Simulation summary

La₅Si₃ (No. 12), (101) slab
functional: r²SCAN
work function: 3.1 eV

Ta₂VB₄ (No. 71), (017) slab
functional: PBEsol
work function: 4.3 eV

CaPd₄Si₂ (No. 136), (111) slab
functional: r²SCAN
work function: 3.8 eV

La₂Rh₄In₃ (No. 64), (101) slab
functional: r²SCAN
work function: 3.9 eV

HfZr5Si4 (P4/m), (310) surface
functional: r²SCAN
work function: 3.8 eV

Ti₃AlN (No. 63), (011) slab
functional: LDA
work function: 4.1 eV

Sc₃VN₄ (No. 65), (201) slab
functional: r²SCAN
work function: 2.9 eV

BiSc₂I₂ (No. 166), (0001) slab
functional: r²SCAN+D4
work function: 3.6 eV